{"compound": "reaction Hf(HN(CH3)2)(N(CH3)2)N* → Hf(N(CH3)2)N* + HN(CH3)2* on Hf/N-terminated HfN(100)", "method": "harmonic transition-state theory on optB88-vdW//rev-vdW-DF2", "remark": "the same calculation in rev-vdW-DF2 missed its lab check on barriers; the program warned about an electronic state", "log10 of the forward rate constant in s⁻¹ at 200 °C": 5.1, "log10 of the forward rate constant in s⁻¹ at 300 °C": 6.3, "log10 of the forward rate constant in s⁻¹ at 400 °C": 7.1, "log₁₀(k_−1/s⁻¹), reverse step, per site with θ = 1 for each reacting adsorbate, T = 300 °C": 8.6}
{"compound": "CH2C(CH2)CH2O* → CH2C(CH)CH2O* + H* on Ru(10-15)", "method": "harmonic transition-state theory on RPBE//rev-vdW-DF2", "log10 of the forward rate constant in s⁻¹ at 200 °C": 3.8, "log10 of the forward rate constant in s⁻¹ at 300 °C": 5.4, "log10 of the forward rate constant in s⁻¹ at 400 °C": 6.5, "log₁₀(k_−1/s⁻¹), reverse step, per site with θ = 1 for each reacting adsorbate, T = 300 °C": 6.7}
{"compound": "Rh(cyclo[C(CHCH3)CHCHCHCH])(cod)* → Rh(cod)* + cyclo[C(CHCH3)CHCHCHCH]* on Rh(111)", "system": "cod: 1,5-cyclooctadiene", "method": "harmonic transition-state theory on optB88-vdW//rev-vdW-DF2", "remark": "the same calculation in rev-vdW-DF2 missed its lab check on barriers", "log10 of the forward rate constant in s⁻¹ at 200 °C": 12.8, "log10 of the forward rate constant in s⁻¹ at 300 °C": 12.9, "log10 of the forward rate constant in s⁻¹ at 400 °C": 13.0, "log₁₀(k_−1/s⁻¹), reverse step, per site with θ = 1 for each reacting adsorbate, T = 300 °C": 6.1}
{"compound": "surface reaction cyclo[CH2CH2CH2CH2CH](ads) → cyclo[CH2CH2CH2CHCH](ads) + H(ads) on ScSi(010) with Sc/Si termination (cell with c < a < b)", "method": "harmonic transition-state theory on r²SCAN+rVV10//rev-vdW-DF2", "remark": "the same calculation in rev-vdW-DF2 missed its lab check on barriers; the program warned about an electronic state", "log10 of the forward rate constant in s⁻¹ at 200 °C": 6.0, "log10 of the forward rate constant in s⁻¹ at 300 °C": 7.3, "log10 of the forward rate constant in s⁻¹ at 400 °C": 8.2, "log₁₀(k_−1/s⁻¹), reverse step, per site with θ = 1 for each reacting adsorbate, T = 300 °C": 9.1}
{"compound": "reaction TiCl* → Ti* + Cl* on Si/Ti-terminated C54-TiSi2(131) (axes a < b < c)", "method": "harmonic transition-state theory on optB88-vdW//rev-vdW-DF2", "remark": "the same calculation in rev-vdW-DF2 missed its lab check on barriers", "log10 of the forward rate constant in s⁻¹ at 200 °C": 3.7, "log10 of the forward rate constant in s⁻¹ at 300 °C": 5.2, "log10 of the forward rate constant in s⁻¹ at 400 °C": 6.3, "log₁₀(k_−1/s⁻¹), reverse step, per site with θ = 1 for each reacting adsorbate, T = 300 °C": 10.3}
{"compound": "Al3Ta(110) surface reaction AlH(N(CH3)3) → AlH + N(CH3)3 (Al termination, all species adsorbed)", "method": "harmonic transition-state theory on r²SCAN+rVV10//rev-vdW-DF2", "remark": "the same calculation in rev-vdW-DF2 missed its lab check on barriers", "log10 of the forward rate constant in s⁻¹ at 200 °C": 4.8, "log10 of the forward rate constant in s⁻¹ at 300 °C": 6.3, "log10 of the forward rate constant in s⁻¹ at 400 °C": 7.4, "log₁₀(k_−1/s⁻¹), reverse step, per site with θ = 1 for each reacting adsorbate, T = 300 °C": 8.3}
{"compound": "the reaction Ti(CH3CH(CH3)O)4(NH2)* → Ti(CH3CH(CH3)O)4* + NH2* on N/Ti-terminated TiN(100)", "method": "harmonic transition-state theory on optB88-vdW//rev-vdW-DF2", "remark": "the same calculation in rev-vdW-DF2 missed its lab check on barriers", "log10 of the forward rate constant in s⁻¹ at 200 °C": 2.5, "log10 of the forward rate constant in s⁻¹ at 300 °C": 4.4, "log10 of the forward rate constant in s⁻¹ at 400 °C": 5.7, "log₁₀(k_−1/s⁻¹), reverse step, per site with θ = 1 for each reacting adsorbate, T = 300 °C": 6.4}
{"compound": "the reaction Ti(CH3CH(CH2)CH3)(CH3)Cl2* → Ti(CH3)Cl2* + CH3CH(CH2)CH3* on Al-terminated γ-TiAl(110)", "method": "harmonic transition-state theory on r²SCAN+rVV10//rev-vdW-DF2", "remark": "the same calculation in rev-vdW-DF2 missed its lab check on barriers; the saddle has no imaginary mode on a rigid slab; the energy of spin polarization is rev-vdW-DF2's; the slab's lower magnetic state isn't used", "log10 of the forward rate constant in s⁻¹ at 200 °C": 6.6, "log10 of the forward rate constant in s⁻¹ at 300 °C": 7.8, "log10 of the forward rate constant in s⁻¹ at 400 °C": 8.7}
{"compound": "reaction Al(N(CH3)2)3* + ScCp2Cl* → Al(N(CH3)2)3Cl* + ScCp2* on Al/Sc-terminated Al3Sc(111)", "method": "harmonic transition-state theory on rev-vdW-DF2", "remark": "this method missed its lab check on barriers", "200 °C forward rate constant per site at unit coverages, log10(k/s⁻¹)": -2.0, "300 °C forward rate constant per site at unit coverages, log10(k/s⁻¹)": 0.2, "400 °C forward rate constant per site at unit coverages, log10(k/s⁻¹)": 1.8, "log₁₀(k_−1/s⁻¹), reverse step, per site with θ = 1 for each reacting adsorbate, T = 300 °C": 3.2}
{"compound": "the reaction Mo(cyclo[CCHCHCHCHCH])* → Mo* + cyclo[CCHCHCHCHCH]* on Si-terminated Mo3Si(110)", "method": "harmonic transition-state theory on r²SCAN+rVV10//rev-vdW-DF2", "remark": "the same calculation in rev-vdW-DF2 missed its lab check on barriers; no saddle was found on the path", "log10 of the forward rate constant in s⁻¹ at 200 °C": -3.5, "log10 of the forward rate constant in s⁻¹ at 300 °C": -0.2, "log10 of the forward rate constant in s⁻¹ at 400 °C": 2.0, "log₁₀(k_−1/s⁻¹), reverse step, per site with θ = 1 for each reacting adsorbate, T = 300 °C": 13.0}
{"compound": "reaction CNH* → NH* + C* on Si-terminated ZrSi2(021) (axes c < a < b)", "method": "harmonic transition-state theory on RPBE//rev-vdW-DF2", "log10 of the forward rate constant in s⁻¹ at 200 °C": 4.6, "log10 of the forward rate constant in s⁻¹ at 300 °C": 6.1, "log10 of the forward rate constant in s⁻¹ at 400 °C": 7.2, "log₁₀(k_−1/s⁻¹), reverse step, per site with θ = 1 for each reacting adsorbate, T = 300 °C": -6.7}
{"compound": "step CuI* + H* ⟶ HI* + Cu* on the Cu(111) slab", "method": "harmonic transition-state theory on optB88-vdW//rev-vdW-DF2", "remark": "the same calculation in rev-vdW-DF2 missed its lab check on barriers; probably too high; no saddle, and the path may rise further", "200 °C forward rate constant per site at unit coverages, log10(k/s⁻¹)": -2.3, "300 °C forward rate constant per site at unit coverages, log10(k/s⁻¹)": 0.7, "400 °C forward rate constant per site at unit coverages, log10(k/s⁻¹)": 2.9}
{"compound": "the reaction H2O* → OH* + H* on Si-terminated hexagonal MoSi2(10-11)", "method": "harmonic transition-state theory on rev-vdW-DF2", "remark": "this method missed its lab check on barriers", "log10 of the forward rate constant in s⁻¹ at 200 °C": 9.7, "log10 of the forward rate constant in s⁻¹ at 300 °C": 10.1, "log10 of the forward rate constant in s⁻¹ at 400 °C": 10.5, "log₁₀(k_−1/s⁻¹), reverse step, per site with θ = 1 for each reacting adsorbate, T = 300 °C": -0.2, "common logarithm of the reaction probability per molecule striking the surface from the gas at 300 °C": -2.3}
{"compound": "C6* (chain) → CCCCC* + C* on Si-terminated TaSi2(10-12)", "system": "chain-C6: a chain of bare carbon atoms", "method": "harmonic transition-state theory on rev-vdW-DF2", "remark": "this method missed its lab check on barriers; the surface itself rearranges", "log10 of the forward rate constant in s⁻¹ at 200 °C": -6.5, "log10 of the forward rate constant in s⁻¹ at 300 °C": -3.0, "log10 of the forward rate constant in s⁻¹ at 400 °C": -0.5, "log₁₀(k_−1/s⁻¹), reverse step, per site with θ = 1 for each reacting adsorbate, T = 300 °C": 4.1}
{"compound": "Ni(cyclo[CCHCHCHCH])(CH2CHCH2)* → Ni(CH2CHCH2)* + cyclo[CCHCHCHCH]* on Si-terminated NiSi2(111)", "method": "harmonic transition-state theory on rev-vdW-DF2", "remark": "this method missed its lab check on barriers; the barrier may be far too high, as the path may not begin at the reactant's lowest pose", "log10 of the forward rate constant in s⁻¹ at 200 °C": 8.6, "log10 of the forward rate constant in s⁻¹ at 300 °C": 9.6, "log10 of the forward rate constant in s⁻¹ at 400 °C": 10.3, "log₁₀(k_−1/s⁻¹), reverse step, per site with θ = 1 for each reacting adsorbate, T = 300 °C": 4.0}
{"compound": "H2O* → OH* + H* on Ir(211)", "method": "harmonic transition-state theory on rev-vdW-DF2", "remark": "this method missed its lab check on barriers", "log10 of the forward rate constant in s⁻¹ at 200 °C": 7.1, "log10 of the forward rate constant in s⁻¹ at 300 °C": 8.0, "log10 of the forward rate constant in s⁻¹ at 400 °C": 8.5, "log₁₀(k_−1/s⁻¹), reverse step, per site with θ = 1 for each reacting adsorbate, T = 300 °C": 2.0, "common logarithm of the reaction probability per molecule striking the surface from the gas at 300 °C": -1.0}
{"compound": "the reaction CH2C(C)O* → CHC(C)O* + H* on Mo(321)", "method": "harmonic transition-state theory on rev-vdW-DF2", "remark": "this method missed its lab check on barriers", "log10 of the forward rate constant in s⁻¹ at 200 °C": 8.8, "log10 of the forward rate constant in s⁻¹ at 300 °C": 9.6, "log10 of the forward rate constant in s⁻¹ at 400 °C": 10.1, "log₁₀(k_−1/s⁻¹), reverse step, per site with θ = 1 for each reacting adsorbate, T = 300 °C": 4.5}
{"compound": "the reaction Cu(iPr-amd)* → Cu(CH3CH(CH2)NC(CH3)NCH(CH3)CH3)* + H* on Al-terminated θ-CuAl2(001) precovered with 21.9 Cu per nm²", "system": "1.83 nm² cell, iPr-amd: N,N'-diisopropylacetamidinate", "method": "harmonic transition-state theory on optB88-vdW//rev-vdW-DF2", "remark": "the same calculation in rev-vdW-DF2 missed its lab check on clean surfaces' barriers; the surface itself rearranges; the layer rearranges into a lower form than its reference; counts from the reactant's rearranged layer; the top may be too high, as its layer is in a higher form than the reactant's; the layer is metastable; may be too fast, as any rise to the separated fragments isn't counted", "log10 of the forward rate constant in s⁻¹ at 200 °C": -1.0, "log10 of the forward rate constant in s⁻¹ at 300 °C": 1.3, "log10 of the forward rate constant in s⁻¹ at 400 °C": 3.0}
{"compound": "Ni(CH2CHCH2)(CH2CCH2)* → Ni(CH2CHCH2)* + CH2CCH2* on Ni-terminated δ-Ni2Si(100) (lattice parameters b < a < c)", "method": "harmonic transition-state theory on r²SCAN+rVV10//rev-vdW-DF2", "remark": "the same calculation in rev-vdW-DF2 missed its lab check on barriers", "log10 of the forward rate constant in s⁻¹ at 200 °C": 8.6, "log10 of the forward rate constant in s⁻¹ at 300 °C": 9.3, "log10 of the forward rate constant in s⁻¹ at 400 °C": 9.8, "log₁₀(k_−1/s⁻¹), reverse step, per site with θ = 1 for each reacting adsorbate, T = 300 °C": 8.5}
{"compound": "surface reaction SiHF3* → SiF3* + H* on the Si-terminated MnP-type RhSi(011) surface (axes b < a < c)", "method": "harmonic transition-state theory on r²SCAN+rVV10//rev-vdW-DF2", "remark": "the same calculation in rev-vdW-DF2 missed its lab check on barriers; the saddle is mainly another motion than the bond's breaking", "log10 of the forward rate constant in s⁻¹ at 200 °C": 11.8, "log10 of the forward rate constant in s⁻¹ at 300 °C": 11.8, "log10 of the forward rate constant in s⁻¹ at 400 °C": 11.7, "log₁₀(k_−1/s⁻¹), reverse step, per site with θ = 1 for each reacting adsorbate, T = 300 °C": 3.1, "common logarithm of the reaction probability per molecule striking the surface from the gas at 300 °C": -1.0}
{"compound": "fragmentation of adsorbed SiCl3CH3 into CH3 and SiCl3 adspecies on Si-terminated CoSi2(111)", "method": "harmonic transition-state theory on optB88-vdW//rev-vdW-DF2", "remark": "the same calculation in rev-vdW-DF2 missed its lab check on barriers; a structure isn't fully relaxed", "log10 of the forward rate constant in s⁻¹ at 200 °C": -8.2, "log10 of the forward rate constant in s⁻¹ at 300 °C": -4.5, "log10 of the forward rate constant in s⁻¹ at 400 °C": -1.9, "log₁₀(k_−1/s⁻¹), reverse step, per site with θ = 1 for each reacting adsorbate, T = 300 °C": -8.2, "common logarithm of the reaction probability per molecule striking the surface from the gas at 300 °C": -16.4}
{"compound": "the reaction CH3* → CH2* + H* on Al/Ni-terminated NiAl(110)", "method": "harmonic transition-state theory on RPBE//rev-vdW-DF2", "log10 of the forward rate constant in s⁻¹ at 200 °C": 4.2, "log10 of the forward rate constant in s⁻¹ at 300 °C": 5.8, "log10 of the forward rate constant in s⁻¹ at 400 °C": 6.9, "log₁₀(k_−1/s⁻¹), reverse step, per site with θ = 1 for each reacting adsorbate, T = 300 °C": 9.3}
{"compound": "CH2NHCHC* → CHNHCHC* + H* on Ni(111)", "method": "harmonic transition-state theory on optB88-vdW//rev-vdW-DF2", "remark": "the same calculation in rev-vdW-DF2 missed its lab check on barriers", "log10 of the forward rate constant in s⁻¹ at 200 °C": 8.7, "log10 of the forward rate constant in s⁻¹ at 300 °C": 9.4, "log10 of the forward rate constant in s⁻¹ at 400 °C": 10.0, "log₁₀(k_−1/s⁻¹), reverse step, per site with θ = 1 for each reacting adsorbate, T = 300 °C": 7.4}
{"compound": "NH2N* → NH2* + N* on the Mo/N-terminated β-Mo2N(001) surface", "method": "harmonic transition-state theory on optB88-vdW//rev-vdW-DF2", "remark": "the same calculation in rev-vdW-DF2 missed its lab check on barriers", "log10 of the forward rate constant in s⁻¹ at 200 °C": 11.6, "log10 of the forward rate constant in s⁻¹ at 300 °C": 11.9, "log10 of the forward rate constant in s⁻¹ at 400 °C": 12.2, "log₁₀(k_−1/s⁻¹), reverse step, per site with θ = 1 for each reacting adsorbate, T = 300 °C": -4.9}
{"compound": "dissociative step AlCl → Al + Cl with all species adsorbed on Al/Ir-terminated IrAl(110)", "method": "harmonic transition-state theory on RPBE//rev-vdW-DF2", "log10 of the forward rate constant in s⁻¹ at 200 °C": -3.3, "log10 of the forward rate constant in s⁻¹ at 300 °C": -0.6, "log10 of the forward rate constant in s⁻¹ at 400 °C": 1.3, "log₁₀(k_−1/s⁻¹), reverse step, per site with θ = 1 for each reacting adsorbate, T = 300 °C": 11.8, "common logarithm of the reaction probability per molecule striking the surface from the gas at 300 °C": 0.0}
{"compound": "the reaction HCHO* → HCO* + H* on Co(0001)", "method": "harmonic transition-state theory on r²SCAN+rVV10//rev-vdW-DF2", "remark": "the same calculation in rev-vdW-DF2 missed its lab check on barriers", "log10 of the forward rate constant in s⁻¹ at 200 °C": 11.2, "log10 of the forward rate constant in s⁻¹ at 300 °C": 11.5, "log10 of the forward rate constant in s⁻¹ at 400 °C": 11.8, "log₁₀(k_−1/s⁻¹), reverse step, per site with θ = 1 for each reacting adsorbate, T = 300 °C": 9.1, "common logarithm of the reaction probability per molecule striking the surface from the gas at 300 °C": 0.0}
{"compound": "reaction WH2Cp2* → WHCp2* + H* on W(110)", "method": "harmonic transition-state theory on optB88-vdW//rev-vdW-DF2", "remark": "the same calculation in rev-vdW-DF2 missed its lab check on barriers; the barrier may be far too high, as the path may not begin at the reactant's lowest pose; it probably has a faster way to split", "log10 of the forward rate constant in s⁻¹ at 200 °C": 7.9, "log10 of the forward rate constant in s⁻¹ at 300 °C": 8.9, "log10 of the forward rate constant in s⁻¹ at 400 °C": 9.6, "log₁₀(k_−1/s⁻¹), reverse step, per site with θ = 1 for each reacting adsorbate, T = 300 °C": 7.2, "common logarithm of the reaction probability per molecule striking the surface from the gas at 300 °C": 0.0}
{"compound": "the reaction Pt(CH3)* + O* → Pt(CH2)* + OH* on Pt(111)", "method": "harmonic transition-state theory on RPBE//rev-vdW-DF2", "200 °C forward rate constant per site at unit coverages, log10(k/s⁻¹)": -5.1, "300 °C forward rate constant per site at unit coverages, log10(k/s⁻¹)": -2.1, "400 °C forward rate constant per site at unit coverages, log10(k/s⁻¹)": 0.0, "log₁₀(k_−1/s⁻¹), reverse step, per site with θ = 1 for each reacting adsorbate, T = 300 °C": 0.8}
{"compound": "the reaction CH2C* → CH2* + C* on Ru/Si-terminated CsCl-type RuSi(110)", "method": "harmonic transition-state theory on rev-vdW-DF2", "remark": "this method missed its lab check on barriers", "log10 of the forward rate constant in s⁻¹ at 200 °C": -9.9, "log10 of the forward rate constant in s⁻¹ at 300 °C": -5.9, "log10 of the forward rate constant in s⁻¹ at 400 °C": -3.1, "log₁₀(k_−1/s⁻¹), reverse step, per site with θ = 1 for each reacting adsorbate, T = 300 °C": 4.5}
{"compound": "the reaction (Cp)* → cyclo[CCHCHCHCH]* + H* on Al/Rh-terminated RhAl(110)", "method": "harmonic transition-state theory on r²SCAN+rVV10//rev-vdW-DF2", "remark": "the same calculation in rev-vdW-DF2 missed its lab check on barriers", "log10 of the forward rate constant in s⁻¹ at 200 °C": 3.9, "log10 of the forward rate constant in s⁻¹ at 300 °C": 5.5, "log10 of the forward rate constant in s⁻¹ at 400 °C": 6.7, "log₁₀(k_−1/s⁻¹), reverse step, per site with θ = 1 for each reacting adsorbate, T = 300 °C": 8.7}